[r2SCAN] the Σ83 (735)[11-2] symmetric tilt grain boundary in fluorite CoSi2 (remark: may depend on the cell's size): minimum Co-Co distance = 2.52 Å, minimum Co-Si internuclear distance = 2.16 Å, minimum Si-Si distance = 2.28 Å